Simulation summary

With r²SCAN, we obtain for Cs<sub>3</sub>ReO<sub>5</sub> in Cmcm, orthorhombic a hole mass (along c) of 12 m_e.
Calculations on PtAu(SO4)2 in C2/m with r²SCAN yield a formation energy of -0.87 eV/atom.